(110) ZB indium phosphide surface, 4.2 Å film; GGA-PBE; calculated minimum direct band gap 1.834 eV; vs measured: bulk InP (F-43m): band gap = 1.35 eV (300 K)
ordered Ta0.5Nb1.5VN3 (space group P-62m); PET-OMAD-S (machine-learned potential) (remark: without LO-TO splitting); highest Γ-point phonon frequency 651 cm⁻¹